First-principles data

According to GGA-PBEsol, WMnCoGa intermetallic in I4/mmm has a compression modulus of 247 GPa.
According to HSE, zirconium germanide (Zr2Ge) in I4/mcm has a compression modulus of 130 GPa.
According to MACE-MPA-0 (machine-learned potential), magnesium cadmium arsenide (MgCd2As2) in P-3m1 has a compression modulus of 47 GPa.
According to SevenNet-l3i5 (machine-learned potential), RuIrNiAl3 in P4mm has a compression modulus of 199 GPa.
At the SevenNet-l3i5 (machine-learned potential) level, sodium indium bismuth chloride (Na2InBiCl6) in R3 shows a compression modulus of 15 GPa.
At the MACE-MPA-0 (machine-learned potential) level, Au3C in R-3m shows a compression modulus of 95 GPa.
According to SevenNet-l3i5 (machine-learned potential), Sr4MgCdP2As2 in Pm has a compression modulus of 38 GPa.
According to SevenNet-0 (machine-learned potential), CaGa2SiP3N in Cm has a compression modulus of 61 GPa.
According to PET-OMat-S (machine-learned potential), HIrS2 in P3m1 has a compression modulus of 37 GPa.
At the PET-OMAD-S (machine-learned potential) level, Hf2ZrCN2 in I4/mmm shows a compression modulus of 244 GPa.
At the MACE-MPA-0 (machine-learned potential) level, NiAgSn8 intermetallic in C222 shows a compression modulus of 49 GPa.
At the HSE level, magnesium yttrium gallium silicide (MgY3GaSi) in I4/mmm shows a compression modulus of 60 GPa.